Simulation summary

Q: What does harmonic transition-state theory on rev-vdW-DF2 give for CH2C(O)CHC(C)O(a) → CH2C(O)CHCO(a) + C(a) on the rhodium (100) surface (remark: this method missed its lab check on barriers)?
A: The decadic logarithm of the forward rate coefficient in s⁻¹ at 200 °C is 4.2, the decadic logarithm of the forward rate coefficient in s⁻¹ at 300 °C is 5.8, the decadic logarithm of the forward rate coefficient in s⁻¹ at 400 °C is 6.9 and the log10 of the site-normalized backward rate constant in s⁻¹ at unit coverages, 300 °C is -2.9.

Q: What does harmonic transition-state theory on RPBE//rev-vdW-DF2 give for H transfer to the surface (SiH3N(CH3)2* → SiH2N(CH3)2* + H*) on the Si-terminated (112) slab of tetragonal MoSi2 with a preadsorbed Cl layer of 8.1 atoms nm⁻² (lateral cell area: 1.24 nm²) (remark: the surface itself rearranges; the layer has a lower arrangement that the search missed; the saddle has no imaginary mode on a rigid slab; may include a further rebuilding of the surface; may be too fast, as any rise to the separated fragments isn't counted; the reactant is unbound in this method, so this means little)?
A: The decadic logarithm of the forward rate coefficient in s⁻¹ at 200 °C is -9.4, the decadic logarithm of the forward rate coefficient in s⁻¹ at 300 °C is -5.8 and the decadic logarithm of the forward rate coefficient in s⁻¹ at 400 °C is -3.2.

Q: What does harmonic transition-state theory on optB88-vdW//rev-vdW-DF2 give for IrCl(CO)3* → IrCl(CO)2* + CO* on Ir(111) precovered with 11.6 Al atoms/nm² (lateral cell area: 1.03 nm²) (remark: the same calculation in rev-vdW-DF2 missed its lab check on clean surfaces' barriers; the surface itself rearranges; an adsorbed state may be short-lived; it may split as it lands; the search may have missed a lower arrangement of the layer; the path may rise further; only an estimate, as no saddle converged; may be too fast, as any rise to the separated fragments isn't counted; further bonds break past the saddle)?
A: The decadic logarithm of the forward rate coefficient in s⁻¹ at 200 °C is -9.6, the decadic logarithm of the forward rate coefficient in s⁻¹ at 300 °C is -5.7 and the decadic logarithm of the forward rate coefficient in s⁻¹ at 400 °C is -3.0.

Q: What does harmonic transition-state theory on r2SCAN+rVV10//rev-vdW-DF2 give for the dissociation of adsorbed Al(CH3CH(CH2)CH3)(Cp) into adsorbed Al(Cp) and CH3CH(CH2)CH3 fragments on the Al/Ru-terminated RuAl(110) surface (remark: the same calculation in rev-vdW-DF2 missed its lab check on barriers; an adsorbate's ring lies on the surface, and has nearly left its metal; the barrier may be far too high, as the top wasn't joined to the reactant; no saddle, as the path falls straight to the products; the slab's lower magnetic state isn't used)?
A: The decadic logarithm of the forward rate coefficient in s⁻¹ at 200 °C is 5.5, the decadic logarithm of the forward rate coefficient in s⁻¹ at 300 °C is 6.8, the decadic logarithm of the forward rate coefficient in s⁻¹ at 400 °C is 7.7 and the log10 of the site-normalized backward rate constant in s⁻¹ at unit coverages, 300 °C is 6.8.

Q: What does harmonic transition-state theory on rev-vdW-DF2 give for H loss from adsorbed HCOOH to give COOH* and H* on Ru(0001) after preadsorption of 1.9 C5H5 per nm² (lateral cell area: 1.59 nm²) (remark: this method missed its lab check on clean surfaces' barriers)?
A: The decadic logarithm of the forward rate coefficient in s⁻¹ at 200 °C is 11.6, the decadic logarithm of the forward rate coefficient in s⁻¹ at 300 °C is 11.7, the decadic logarithm of the forward rate coefficient in s⁻¹ at 400 °C is 11.8 and the log10 of the site-normalized backward rate constant in s⁻¹ at unit coverages, 300 °C is 3.4.

Task: estimate the harmonic transition-state theory on r2SCAN+rVV10//rev-vdW-DF2 result for the elementary step *Hf(NH3)Br4 → *Hf(HBr)(NH2)Br3 on the Hf/N-terminated (100) surface of HfN (remark: the same calculation in rev-vdW-DF2 missed its lab check on barriers).
Answer: decadic logarithm of the forward rate coefficient in s⁻¹ at 200 °C -4.0, decadic logarithm of the forward rate coefficient in s⁻¹ at 300 °C -1.1, decadic logarithm of the forward rate coefficient in s⁻¹ at 400 °C 1.0 and log₁₀ of the backward rate constant kb (s⁻¹) at 300 °C 11.7

Task: estimate the harmonic transition-state theory on RPBE//rev-vdW-DF2 result for the reaction Ni(CH2CHCH2)(Cp)* → Ni(cyclo[CCHCHCHCH])(CH2CHCH2)* + H* on Al/Ni-terminated NiAl(110) precovered with 2.1 CH3CH(CH2)CH3 per nm² (0.94 nm² cell) (remark: may be too fast, as any rise to the separated fragments isn't counted; the reactant is unbound in this method, so this means little).
Answer: decadic logarithm of the forward rate coefficient in s⁻¹ at 200 °C -1.3, decadic logarithm of the forward rate coefficient in s⁻¹ at 300 °C 1.1 and decadic logarithm of the forward rate coefficient in s⁻¹ at 400 °C 2.8

Task: estimate the harmonic transition-state theory on optB88-vdW//rev-vdW-DF2 result for nitrogen loss from adsorbed CH2N (CH2N* → CH2* + N*) on the Ni/Si-terminated NiSi(010) slab with bulk axes b < a < c (remark: the same calculation in rev-vdW-DF2 missed its lab check on barriers).
Answer: decadic logarithm of the forward rate coefficient in s⁻¹ at 200 °C 0.9, decadic logarithm of the forward rate coefficient in s⁻¹ at 300 °C 3.1, decadic logarithm of the forward rate coefficient in s⁻¹ at 400 °C 4.7 and log10 of the site-normalized backward rate constant in s⁻¹ at unit coverages, 300 °C -5.6

Q: What does harmonic transition-state theory on RPBE//rev-vdW-DF2 give for the reaction AlBrI* → AlBr* + I* on Al-terminated D023-ZrAl3(110)?
A: The decadic logarithm of the forward rate coefficient in s⁻¹ at 200 °C is 11.1, the decadic logarithm of the forward rate coefficient in s⁻¹ at 300 °C is 11.3, the decadic logarithm of the forward rate coefficient in s⁻¹ at 400 °C is 11.5 and the log10 of the site-normalized backward rate constant in s⁻¹ at unit coverages, 300 °C is 10.9.

Task: estimate the harmonic transition-state theory on RPBE//rev-vdW-DF2 result for cyclo[CH2CH2CHCHCH2CHCHCH]* → cyclo[CH2CH2CHCHCHCHCHCH]* + H* on the Al/Cu-terminated η2-CuAl(001) surface (axes b < c < a).
Answer: decadic logarithm of the forward rate coefficient in s⁻¹ at 200 °C 5.3, decadic logarithm of the forward rate coefficient in s⁻¹ at 300 °C 6.7, decadic logarithm of the forward rate coefficient in s⁻¹ at 400 °C 7.8 and log10 of the site-normalized backward rate constant in s⁻¹ at unit coverages, 300 °C 3.7

Task: estimate the harmonic transition-state theory on r2SCAN+rVV10//rev-vdW-DF2 result for the reaction Si3H8* → SiH3SiH2* + SiH3* on Co/Si-terminated CoSi(100) precovered with 4.3 PF3 per nm² (1.17 nm² cell) (remark: the same calculation in rev-vdW-DF2 missed its lab check on clean surfaces' barriers; only an estimate, as no saddle converged; the slab's lower magnetic state isn't used).
Answer: decadic logarithm of the forward rate coefficient in s⁻¹ at 200 °C -2.1, decadic logarithm of the forward rate coefficient in s⁻¹ at 300 °C 0.5, decadic logarithm of the forward rate coefficient in s⁻¹ at 400 °C 2.3, log10 of the site-normalized backward rate constant in s⁻¹ at unit coverages, 300 °C -6.2 and log10 of the reactive sticking probability at 300 °C, assuming no blocking by the layer -5.6

Task: estimate the harmonic transition-state theory on optB88-vdW//rev-vdW-DF2 result for the decomposition SiCH3* ⟶ CH3* + Si* over Si-terminated Mo5Si3(110) (remark: the same calculation in rev-vdW-DF2 missed its lab check on barriers; a much lower path may exist).
Answer: decadic logarithm of the forward rate coefficient in s⁻¹ at 200 °C -3.5, decadic logarithm of the forward rate coefficient in s⁻¹ at 300 °C -0.8, decadic logarithm of the forward rate coefficient in s⁻¹ at 400 °C 1.2 and log10 of the site-normalized backward rate constant in s⁻¹ at unit coverages, 300 °C 5.4

Task: estimate the harmonic transition-state theory on rev-vdW-DF2 result for the decomposition of surface-bound SiH2I2 to surface-bound SiH2I and I on Si-terminated IrSi(011) (b < a < c) bearing an F precoverage of 5.1 per nm² (lateral cell area: 1.57 nm²) (remark: this method missed its lab check on clean surfaces' barriers; it may split as it lands).
Answer: decadic logarithm of the forward rate coefficient in s⁻¹ at 200 °C 6.7, decadic logarithm of the forward rate coefficient in s⁻¹ at 300 °C 7.7 and decadic logarithm of the forward rate coefficient in s⁻¹ at 400 °C 8.4

Task: estimate the harmonic transition-state theory on RPBE//rev-vdW-DF2 result for the surface reaction CH2OH* → HCHO* + H* over ZrSi2(021), Si-terminated, axes c < a < b.
Answer: decadic logarithm of the forward rate coefficient in s⁻¹ at 200 °C 6.1, decadic logarithm of the forward rate coefficient in s⁻¹ at 300 °C 7.3, decadic logarithm of the forward rate coefficient in s⁻¹ at 400 °C 8.1 and log10 of the site-normalized backward rate constant in s⁻¹ at unit coverages, 300 °C 3.1

Task: estimate the harmonic transition-state theory on optB88-vdW//rev-vdW-DF2 result for the reaction Sc(N(CH3)2)3* → Sc(N(CH3)2)2* + N(CH3)2* on Al/Sc-terminated Al3Sc(111) precovered with 10.3 H per nm² (lateral cell area: 2.03 nm²) (remark: the same calculation in rev-vdW-DF2 missed its lab check on clean surfaces' barriers; the surface itself rearranges; may be too fast, as any rise to the separated fragments isn't counted).
Answer: decadic logarithm of the forward rate coefficient in s⁻¹ at 200 °C 0.9, decadic logarithm of the forward rate coefficient in s⁻¹ at 300 °C 2.9 and decadic logarithm of the forward rate coefficient in s⁻¹ at 400 °C 4.3

Q: What does harmonic transition-state theory on r2SCAN+rVV10//rev-vdW-DF2 give for Mo(C6H6)(CO)* dissociation into Mo(CO)* and C6H6* on Mo(110) (remark: the same calculation in rev-vdW-DF2 missed its lab check on barriers; an adsorbate's ring lies on the surface, and has nearly left its metal; close to its periodic image, so may depend on the cell's size)?
A: The decadic logarithm of the forward rate coefficient in s⁻¹ at 200 °C is 4.0, the decadic logarithm of the forward rate coefficient in s⁻¹ at 300 °C is 5.6 and the decadic logarithm of the forward rate coefficient in s⁻¹ at 400 °C is 6.8.

Task: estimate the harmonic transition-state theory on RPBE//rev-vdW-DF2 result for the reaction WOCl4* → WCl4* + O* on Si-terminated tetragonal WSi2(112) precovered with 3.2 N(CH3)2 per nm² (1.24 nm² cell) (remark: the barrier may be far too high, as the path may not begin at the reactant's lowest pose; the surface itself rearranges; the path may rise further; only an estimate, as no saddle converged; may be too fast, as any rise to the separated fragments isn't counted; the reactant is unbound in this method, so this means little).
Answer: decadic logarithm of the forward rate coefficient in s⁻¹ at 200 °C 2.9, decadic logarithm of the forward rate coefficient in s⁻¹ at 300 °C 4.6 and decadic logarithm of the forward rate coefficient in s⁻¹ at 400 °C 5.9

Q: What does harmonic transition-state theory on r2SCAN+rVV10//rev-vdW-DF2 give for the elementary step RhCl(CO)(ads) → RhCl(ads) + CO(ads) on MnP-structured RhSi(011) (cell axes b < a < c) terminated by Si, at Si precoverage of 15.2 nm⁻² (lateral cell area: 1.58 nm²) (remark: the same calculation in rev-vdW-DF2 missed its lab check on clean surfaces' barriers; an adsorbed state may be short-lived; the barrier may be too high, as the path starts above the reactants' lowest state)?
A: The decadic logarithm of the forward rate coefficient in s⁻¹ at 200 °C is 0.5, the decadic logarithm of the forward rate coefficient in s⁻¹ at 300 °C is 2.7 and the decadic logarithm of the forward rate coefficient in s⁻¹ at 400 °C is 4.2.

Q: What does harmonic transition-state theory on RPBE//rev-vdW-DF2 give for the reaction Al(CH3CH(CH2)CH3)(hfac)* → Al(hfac)* + CH3CH(CH2)CH3* on Al/Cu-terminated θ-CuAl2(101) (hfac: hexafluoroacetylacetonate)?
A: The decadic logarithm of the forward rate coefficient in s⁻¹ at 200 °C is 3.5, the decadic logarithm of the forward rate coefficient in s⁻¹ at 300 °C is 5.1, the decadic logarithm of the forward rate coefficient in s⁻¹ at 400 °C is 6.3 and the log10 of the site-normalized backward rate constant in s⁻¹ at unit coverages, 300 °C is 7.2.

Task: estimate the harmonic transition-state theory on optB88-vdW//rev-vdW-DF2 result for the dissociation step Ti(CH3)2(a) → Ti(CH3)(a) + CH3(a) on the Si-terminated C49-TiSi2(021) slab (bulk cell with a < c < b) (remark: the same calculation in rev-vdW-DF2 missed its lab check on barriers; a bond is so stretched that an adsorbate may be little more than its pieces).
Answer: decadic logarithm of the forward rate coefficient in s⁻¹ at 200 °C 12.5, decadic logarithm of the forward rate coefficient in s⁻¹ at 300 °C 12.5 and decadic logarithm of the forward rate coefficient in s⁻¹ at 400 °C 12.5

Q: What does harmonic transition-state theory on RPBE//rev-vdW-DF2 give for the surface reaction Co(CO)3(NO)(a) → Co(CO)2(NO)(a) + CO(a) on Si-terminated CoSi2(111) with I preadsorbed at 5.4 atoms nm⁻² (lateral cell area: 1.12 nm²) (remark: DFT didn't follow the whole path; may be too fast, as any rise to the separated fragments isn't counted; the reactant is unbound in this method, so this means little)?
A: The decadic logarithm of the forward rate coefficient in s⁻¹ at 200 °C is -12.7, the decadic logarithm of the forward rate coefficient in s⁻¹ at 300 °C is -8.8 and the decadic logarithm of the forward rate coefficient in s⁻¹ at 400 °C is -6.0.

Q: What does harmonic transition-state theory on rev-vdW-DF2 give for the reaction Hf(MeCp)* → Hf* + (MeCp)* on Si-terminated HfSi(210) (axes b < c < a) (remark: this method missed its lab check on barriers; a much lower path may exist)?
A: The decadic logarithm of the forward rate coefficient in s⁻¹ at 200 °C is -8.2, the decadic logarithm of the forward rate coefficient in s⁻¹ at 300 °C is -4.5, the decadic logarithm of the forward rate coefficient in s⁻¹ at 400 °C is -1.9 and the log10 of the site-normalized backward rate constant in s⁻¹ at unit coverages, 300 °C is 9.1.

Q: What does harmonic transition-state theory on r2SCAN+rVV10//rev-vdW-DF2 give for CH2C(O)CHC(CH)O* dissociation into CH2C(O)CHCO* and CH* on Pt(111) (remark: the same calculation in rev-vdW-DF2 missed its lab check on barriers)?
A: The decadic logarithm of the forward rate coefficient in s⁻¹ at 200 °C is 5.1, the decadic logarithm of the forward rate coefficient in s⁻¹ at 300 °C is 6.5, the decadic logarithm of the forward rate coefficient in s⁻¹ at 400 °C is 7.5 and the log10 of the site-normalized backward rate constant in s⁻¹ at unit coverages, 300 °C is -1.4.